Calculated properties

Compound	Symmetry	Functional	Atomic volume [Å³ per atom]
Sr2Ge2Se5	P21/c, monoclinic	r2SCAN+rVV10	26.5
Ga4VO8	C2/m	HSE06	11.0